Calculated properties

According to r²SCAN+rVV10, the reaction Si-O + HBr → Si-Br + H-O of one molecule with one Si-O bond in phosphosilicate glass (PSG) with P:Si = 1:8 (Si32P4O74 model) (at one 1.63 Å bond picked for a low product, with the attacked Si bonded to 4 O, and the leaving O to 2 Si at an angle of 137° to the bond) (remark: barely checked against measurements; the glass is a bond-switching model; probably about 0.2 eV too low, to judge by coupled cluster on molecules) has a barrier height ΔE‡ relative to the infinitely separated molecule and glass of 2.23 eV and a reaction barrier measured from the molecule's most stable state beside the bond of 2.67 eV.
At the HSE06-D3(BJ)//r²SCAN+rVV10 level, the reaction [C2H5O]* + Ru(tmm)(CO)3 → [C2H5O]Ru(tmm)(CO)2* + CO (Ru(tmm)(CO)3 = tricarbonyl(trimethylenemethane)ruthenium) at a full inhibitor layer of ethanol (bound by EtOH + OH* → C2H5O* + H2O; 5.9 per nm²), less one molecule per cell, on amorphous HfO2 with 6.7 OH per nm² (1.19 nm² cell) (remark: not checked against measurements; a higher saddle may lie on the way; from a constrained structure, not a true saddle; one patch of a glass that a learned potential made; the constraint may raise the top) shows a ΔETS (vs. separated reactants) of 2.78 eV and a surface reaction barrier starting from the adsorbed state of 3.47 eV.
According to r²SCAN+rVV10, the reaction Ru(PhEt)(Et-chd) → Ru(PhEt)* + Et-chd* (Ru(PhEt)(Et-chd) = (1-ethyl-1,4-cyclohexadiene)(ethylbenzene)ruthenium) at a full inhibitor layer of butanethiol (bound by BuSH → C4H9S* + ½ H2; 5.6 per nm²), less one molecule per cell, on clean (100) surface of TiN (1.78 nm² cell) (remark: not checked against measurements; a structure isn't fully relaxed; from a constrained structure, not a true saddle; the reference layer relaxed to a lower form) has a ΔETS (vs. separated reactants) of 4.02 eV, a surface reaction barrier starting from the adsorbed state of 4.65 eV and a ΔETS = ETS(with inhibitor) − ETS(without inhibitor), best site on each surface of 3.92 eV.
According to r²SCAN+rVV10, the reaction HfCp2Cl2 → C10H9Cl2Hf* + H* (by C-H scission; HfCp2Cl2 = dichlorobis(cyclopentadienyl)hafnium) at a full inhibitor layer of acetic acid (bound by AcOH → C2H3O2* + ½ H2; 7.6 per nm²) on bare Ru(0001) (1.57 nm² cell) (remark: not checked against measurements; a surface atom is drawn up, over an unknown barrier; from a constrained structure, not a true saddle) has a ΔETS (vs. separated reactants) of 5.60 eV, a surface reaction barrier starting from the adsorbed state of 6.07 eV and a ΔETS = ETS(with inhibitor) − ETS(without inhibitor), best site on each surface of 7.70 eV.
At the r²SCAN+rVV10 level, the etch step (*O)2SiF(OH) + HF(g) + NH3(g) → (*O)2SiF2 + H2O(g) + NH3(g) (HF replacing OH, with NH3 as the proton's relay) on α-quartz SiO2(0001) slab at a geminal hydroxyl coverage of 9.7 OH/nm² (1.44 nm² cell) (remark: this method missed its lab check on barriers; a higher saddle may lie on the way; the saddle covers only a later part of the step; the saddle may be that of another motion) shows a transition state energy ETS referenced to the free reactants of -0.72 eV.
At the r²SCAN+rVV10 level, the reaction Si-OH + H2 → Si-H + H2O of one molecule with one Si-OH bond in SiO2 (amorphous, Si:OH = 6:1, model formula Si36O75H6) (at one 1.62 Å bond picked for a low transition state, with the attacked Si bonded to 4 O, and the leaving O to 1 H and 1 Si at an angle of 114° to the bond) (remark: barely checked against measurements; the glass is a bond-switching model; probably about 0.2 eV too low, to judge by coupled cluster on molecules; the highest of 2 saddles) shows a barrier height ΔE‡ relative to the infinitely separated molecule and glass of 2.20 eV and a reaction barrier measured from the molecule's most stable state beside the bond of 2.33 eV.
According to optB88-vdW//r²SCAN+rVV10, the reaction O-[C2H5]* + MoCl5 → O-MoCl4* + [C2H5]Cl at a full inhibitor layer of iodoethane (bound by EtI + H* → C2H5* + HI; 4.5 per nm²), less one molecule per cell, on OH-terminated amorphous Al2O3 (7.2 OH nm⁻²) (1.11 nm² cell) (remark: not checked against measurements; one patch of a glass that a learned potential made; the slab has a lower form) has a ΔETS (vs. separated reactants) of 0.22 eV, a surface reaction barrier starting from the adsorbed state of 1.09 eV, a reaction energy with the products still adsorbed, referenced to the separated reactants of -2.11 eV and an overall reaction energy, separated reactants to separated products of -1.64 eV.
According to HSE06-D3(BJ)//r²SCAN+rVV10, the reaction N-H* + MoO2Cl2 → N-MoO2Cl* + HCl at a full inhibitor layer of butanoic acid (bound by nPrCOOH + NH2* → C4H7O2* + NH3; 4.3 per nm²), less one molecule per cell, on amorphous Si3N4, surface groups: 4.3 NH2/nm² + 4.3 NH/nm² (1.16 nm² cell) (remark: not checked against measurements; its edge-sharing tetrahedra may be unusually reactive; one patch of a glass that a learned potential made; the slab has a lower form) has a ΔETS (vs. separated reactants) of 0.47 eV, a surface reaction barrier starting from the adsorbed state of 1.35 eV, a reaction energy with the products still adsorbed, referenced to the separated reactants of 0.15 eV and an overall reaction energy, separated reactants to separated products of 0.36 eV.
According to optB88-vdW//r²SCAN+rVV10, the reaction C5HF6O2* + H2 → Hhfac + H* at a full inhibitor layer of hexafluoroacetylacetone (enol) (bound by Hhfac → C5HO2F6* + ½ H2; 2.0 per nm²) on clean tungsten (110) surface (1.48 nm² cell) (remark: r2SCAN+rVV10 missed its lab check on layers' densities and losses) has a ΔETS (vs. separated reactants) of 0.83 eV, a largest barrier from a minimum on the path itself of 2.03 eV, a reaction energy with the products still adsorbed, referenced to the separated reactants of 0.37 eV, an overall reaction energy, separated reactants to separated products of 3.34 eV and a desorption energy of the gaseous by-product of 2.97 eV.
According to r²SCAN+rVV10, the reaction HfCl4 → HfCl3* + Cl* at a full inhibitor layer of CF3COOH (bound by CF3COOH → C2O2F3* + ½ H2; 6.1 per nm²) on clean copper (111) surface (1.48 nm² cell) (remark: not checked against measurements; the inhibitors move aside, over an unknown barrier; the top may be a constrained point on the way into the layer) has a ΔETS (vs. separated reactants) of 1.29 eV, a surface reaction barrier starting from the adsorbed state of 1.68 eV and a ΔETS = ETS(with inhibitor) − ETS(without inhibitor), best site on each surface of 2.40 eV.
According to r²SCAN on r²SCAN+rVV10 geometries, the reaction Si-O + H2 → Si-H + H-O of one molecule with one Si-O bond in non-crystalline SiOCN with 11 atom % H (represented by Si40O40N18C10H14) (mean over 3 typical bonds) (remark: barely checked against measurements; the glass is a bond-switching model; probably about 0.2 eV too low, to judge by coupled cluster on molecules; at some sites the attacked bond doesn't fully break) has a barrier height ΔE‡ relative to the infinitely separated molecule and glass of 2.91 eV and a reaction barrier measured from the molecule's most stable state beside the bond of 2.82 eV.
At the optB88-vdW//r²SCAN+rVV10 level, the reaction [C4H9S]* + Hf(NMe2)4 → NMe2* + [C4H9S]Hf(NMe2)3 (Hf(NMe2)4 = tetrakis(dimethylamido)hafnium) at a full inhibitor layer of butanethiol (bound by BuSH → C4H9S* + ½ H2; 5.9 per nm²), less one molecule per cell, on clean molybdenum (110) surface (1.54 nm² cell) (remark: not checked against measurements; from a constrained structure, not a true saddle) shows a ΔETS (vs. separated reactants) of 4.47 eV and a surface reaction barrier starting from the adsorbed state of 5.27 eV.
At the rev-vdW-DF2//r²SCAN+rVV10 level, the reaction O-H* + Ru(EtCp)2 → O-Ru(EtCp)* + EtCpH (Ru(EtCp)2 = bis(ethylcyclopentadienyl)ruthenium) at a full inhibitor layer of aniline (bound by aniline + OH* → C6H6N* + H2O; 2.3 per nm²), less one molecule per cell, on m-ZrO2(-111) hydroxylated with 4.5 bridging OH nm⁻² (1.33 nm² cell) (remark: not checked against measurements; an unconfirmed saddle) shows a ΔETS (vs. separated reactants) of 1.24 eV, a surface reaction barrier starting from the adsorbed state of 2.28 eV and a ΔETS = ETS(with inhibitor) − ETS(without inhibitor), best site on each surface of 0.36 eV.
At the optB88-vdW//r²SCAN+rVV10 level, the reaction [C5H7O2]* + Ru(EtCp)2 → EtCp* + [C5H7O2]Ru(EtCp)* (Ru(EtCp)2 = bis(ethylcyclopentadienyl)ruthenium) at a full inhibitor layer of acetylacetone (enol) (bound by Hacac + OH* → C5H7O2* + H2O; 2.8 per nm²) on Co native oxide surface model: wurtzite CoO(0001), 5.7 OH/nm², all bridging (1.40 nm² cell) (remark: not checked against measurements; a structure isn't fully relaxed; from a constrained structure, not a true saddle; this method nearly closes the oxide's gap) shows a ΔETS (vs. separated reactants) of 5.00 eV and a surface reaction barrier starting from the adsorbed state of 6.02 eV.
According to HSE06-D3(BJ)//r²SCAN+rVV10, the reaction O-H* + Hf(NMe2)4 → O-Hf(NMe2)3* + HNMe2 (Hf(NMe2)4 = tetrakis(dimethylamido)hafnium) at a full inhibitor layer of aniline (bound by aniline + OH* → C6H6N* + H2O; 2.7 per nm²) on OH-terminated amorphous TiO2 (4.1 OH nm⁻²) (1.46 nm² cell) (remark: not checked against measurements; one patch of a glass that a learned potential made) has a ΔETS (vs. separated reactants) of -1.22 eV, a surface reaction barrier starting from the adsorbed state of 1.06 eV and a ΔETS = ETS(with inhibitor) − ETS(without inhibitor), best site on each surface of 1.10 eV.
At the PBE0-D3(BJ) on r²SCAN+rVV10 geometries level, the reaction Si-O + HF → Si-F + H-O of one molecule with one Si-O bond in BPSG with an atomic ratio B:P:Si = 3:2:14 (modeled as Si28B6P4O75) (at one 1.62 Å bond picked as typical, with the attacked Si bonded to 4 O, and the leaving O to 2 Si at an angle of 143° to the bond) (remark: barely checked against measurements; the glass is a bond-switching model; probably about 0.2 eV too low, to judge by coupled cluster on molecules; the highest of 2 saddles) shows a barrier height ΔE‡ relative to the infinitely separated molecule and glass of 1.09 eV and a reaction barrier measured from the molecule's most stable state beside the bond of 1.26 eV.
According to HSE06-D3(BJ)//r²SCAN+rVV10, the reaction O-H* + MoCl5 → O-MoCl4* + HCl at a full inhibitor layer of 3-hexyne (bound by hexyne + H* → C6H11*; 2.7 per nm²) on amorphous MoO3 with 4.1 OH per nm² (a model of molybdenum's native oxide) (1.46 nm² cell) (remark: not checked against measurements; a higher saddle may lie on the way; from a constrained structure, not a true saddle; one patch of a glass that a learned potential made; the products lie above the transition state) has a ΔETS (vs. separated reactants) of 0.06 eV and a ΔETS = ETS(with inhibitor) − ETS(without inhibitor), best site on each surface of 0.18 eV.
At the r²SCAN+rVV10 level, the reaction Si-O + NH3 → Si-NH2 + H-O of one molecule with one Si-O bond in bridged organosilica glass (SiCOH) with 25% CH2 and 75% O bridges (simulated as Si32C16O48H32) (at one 1.62 Å bond picked for a low transition state, with the attacked Si bonded to 4 O, and the leaving O to 2 Si at an angle of 162° to the bond) (remark: barely checked against measurements; the glass is a bond-switching model; probably about 0.2 eV too low, to judge by coupled cluster on molecules) shows a barrier height ΔE‡ relative to the infinitely separated molecule and glass of 1.08 eV and a reaction barrier measured from the molecule's most stable state beside the bond of 1.40 eV.
At the PBE0-D3(BJ) on r²SCAN+rVV10 geometries level, the reaction Si-CH3 + HCl → Si-Cl + CH4 of one molecule with one Si-CH3 bond in amorphous carbon-doped silicon oxide (SiCOH) with a methyl/Si molar ratio of one third (represented by Si30C10O55H30) (at one 1.84 Å bond picked as typical, with the attacked Si bonded to 3 O and 1 C, and the leaving C to 3 H and 1 Si at angles of 107°, 113° and 114° to the bond) (remark: barely checked against measurements; the glass is a bond-switching model; probably about 0.2 eV too low, to judge by coupled cluster on molecules) shows a barrier height ΔE‡ relative to the infinitely separated molecule and glass of 1.76 eV and a reaction barrier measured from the molecule's most stable state beside the bond of 2.17 eV.